Compound; Symmetry; System; Theory; Remark; Result
NbS₂Cl₂; C2/m; neutral native Nb interstitial (Nbᵢ), 30-atom simulation cell; DFT-LDA; -; "net spin moment of the cell 0.906 μB; largest spin moment on one atom 0.506 μB"
K₃P (potassium phosphide); P6₃/mmc; neutral P monovacancy (VP), 24-atom simulation cell; DFT-LDA; doubtful; "net spin moment of the cell 0.179 μB; largest spin moment on one atom 0.003 μB"
Li₂HfMoO₆; R3; vanadium-for-Mo substitution, 1 out of 4; GGA-PBE; -; "net spin moment of the cell 0.999 μB; largest spin moment on one atom 0.185 μB"
BeZnSe2; R3m; neutral H interstitial, 28-atom cell; GGA-PBEsol; -; "net spin moment of the cell 1 μB; largest spin moment on one atom 0.217 μB"
MnS (manganese(II) sulfide); R3̄m; neutral S monovacancy (VS), 28-atom simulation cell; r²SCAN; -; "net spin moment of the cell 0.000 μB; largest spin moment on one atom 4.320 μB"
chalcopyrite BeGeP₂; -; B-for-Be substitution (BBe), 1 out of 8; revPBE; doubtful; "net spin moment of the cell 0.369 μB; largest spin moment on one atom 0.027 μB"
SnSi3O8; C2/m; neutral Si vacancy (site 2 of 2), 48-atom cell; rVV10; doubtful: the moment doesn't fit the electron count, so bands are partly filled on this k-mesh; "net spin moment of the cell 3.889 μB; largest spin moment on one atom 0.499 μB"
ordered WS₁.₇₅Te₀.₂₅; P3m1; Ta-for-W substitution (TaW) (site 4 of 4), 1 out of 12; PBE+D3(BJ); doubtful; "net spin moment of the cell 0.132 μB; largest spin moment on one atom 0.027 μB"
HfS₂ (hafnium disulphide); -; neutral S monovacancy (VS) in a sheet, 36-atom simulation cell; GGA-PBEsol; doubtful; "net spin moment of the cell 0.467 μB; largest spin moment on one atom 0.026 μB"
perovskite barium tin oxide; -; neutral Sn monovacancy (VSn), 40-atom simulation cell; SCAN; doubtful: the moment doesn't fit the electron count, so bands are partly filled on this k-mesh; "net spin moment of the cell 3.333 μB; largest spin moment on one atom 0.309 μB"
GeSb₂Se₄; -; As-for-Se substitution (AsSe) (next to 3 Sb) in a sheet, 25% As-doped, at an in-plane biaxial strain of +2.4%; DFT-LDA; doubtful; "net spin moment of the cell 0.005 μB; largest spin moment on one atom 0.001 μB"
Hf₃ZrTi₂N₆; P1̄; vanadium-for-Ti substitution, 1 out of 4; GGA-PBEsol; doubtful; net spin moment of the cell 0.725 μB
InAlN2; P3m1; neutral Al vacancy, 36-atom cell; WC; -; "net spin moment of the cell 2.945 μB; largest spin moment on one atom 0.593 μB"
tausonite (STO); -; neutral antisite Ti on the Sr sublattice (TiSr), 40-atom simulation cell; GGA-PBE; doubtful; net spin moment of the cell 1.978 μB
WMoSTe3; P-3m1; Bi substituting for Te (site 1 of 3), 1 in 18; r2SCAN+rVV10; doubtful; "net spin moment of the cell 0.250 μB; largest spin moment on one atom 0.039 μB"
RhF₃ (rhodium trifluoride); R3̄c; O-for-F substitution (OF), 16.7% O-doped; LDA (VWN); -; "net spin moment of the cell 0.999 μB; largest spin moment on one atom 0.326 μB"
ordered Mg₀.₅Zn₀.₅O; P3m1; N-for-O substitution (NO) (site 2 of 6), 4.17% N-doped; GGA-PBE; -; "net spin moment of the cell 0.999 μB; largest spin moment on one atom 0.379 μB"
GeSi₁₁; P3m1; P-for-Si substitution (PSi) (site 3 of 11), 1 out of 44; DFT-LDA; doubtful; "net spin moment of the cell 0.239 μB; largest spin moment on one atom 0.029 μB"
ordered WS₁.₅Se₀.₅; R3m; neutral W monovacancy (VW) (next to 3 S and 3 Se), 24-atom simulation cell; PBE+D3(BJ); doubtful: the moment doesn't fit the electron count, so bands are partly filled on this k-mesh; "net spin moment of the cell 1.13 μB; largest spin moment on one atom 0.167 μB"
β-Si3N4; P63/m; C substituting for N (site 2 of 2), 6.25% C; RPBE; -; "net spin moment of the cell 1 μB; largest spin moment on one atom 0.377 μB"
BaFe₂PbO₆; P4/mmm; F-for-O substitution (FO) (6-fold site), 16.7% F-doped; HSE; -; "net spin moment of the cell 8.999 μB; largest spin moment on one atom 3.946 μB"
Ge₃Si₁₁; Cm; neutral Ge monovacancy (VGe) (site 3 of 3), 56-atom simulation cell; r²SCAN; -; "net spin moment of the cell 0.000 μB; largest spin moment on one atom 0.000 μB"
ScAlO₃ (scandium aluminate); R3c; Ge-for-Al substitution (GeAl), 1 out of 8; r²SCAN; -; "net spin moment of the cell 0.999 μB; largest spin moment on one atom 0.354 μB"
kyanite (Al₂SiO₅); -; Ga-for-Si substitution (GaSi) (site 2 of 2), 1 out of 4; GGA-PBEsol; -; "net spin moment of the cell 1 μB; largest spin moment on one atom 0.231 μB"
ZrSnSe₄; P3̄m1; Bi-for-Sn substitution (BiSn), 1 out of 4; LAK; doubtful: the moment doesn't fit the electron count, so bands are partly filled on this k-mesh; "net spin moment of the cell 0.556 μB; largest spin moment on one atom 0.055 μB"
InGaAl4N6; Cm; neutral Al vacancy (site 3 of 4), 24-atom cell; r2SCAN+D3(BJ); -; "net spin moment of the cell 3 μB; largest spin moment on one atom 0.563 μB"
Bi₃V₃N₈; Pm; neutral Bi monovacancy (v(Bi)) (site 3 of 3), 28-atom simulation cell; DFT-LDA; doubtful: the moment doesn't fit the electron count, so bands are partly filled on this k-mesh; "net spin moment of the cell 2.301 μB; largest spin moment on one atom 0.700 μB"
ordered W₀.₅Mo₀.₅S₁.₅Te₀.₅; P3m1; Nb-for-W substitution (NbW), 1 in every 4, with -1.5% equibiaxial strain parallel to (0001) in the ordered crystal's frame; PBE+D3(BJ); doubtful: the moment doesn't fit the electron count, so bands are partly filled on this k-mesh; "net spin moment of the cell 0.861 μB; largest spin moment on one atom 0.158 μB"
GeC (germanium carbide); P3m1; neutral Ge monovacancy (VGe) (site 4 of 5), 30-atom simulation cell; GGA-PBEsol; doubtful; net spin moment of the cell 2 μB
ordered Ga₀.₇₅Al₀.₂₅N; P4̄3m; neutral Ga monovacancy (VGa), 32-atom simulation cell; DFT-LDA; -; "net spin moment of the cell 3 μB; largest spin moment on one atom 0.225 μB"
ordered Hf₁.₅Zr₁.₅N₂O₃; Cm; vanadium-for-Hf substitution (site 3 of 3), 16.7% V-doped; GGA-PBE; -; "net spin moment of the cell 1 μB; largest spin moment on one atom 0.795 μB"
half-Heusler titanium cobalt antimonide; -; neutral F in an interstitial position (Fᵢ), 24-atom simulation cell; PBE+U; -; "net spin moment of the cell 1 μB; largest spin moment on one atom 1.010 μB"